Q: What does PBE+D2 give for the (100) surface of TiMo intermetallic (Cmmm) (11.1-Å-thick slab) (remark: doubtful: it includes the strain energy of another functional's geometry)?
A: The surface energy γ is 2.99 J/m^2.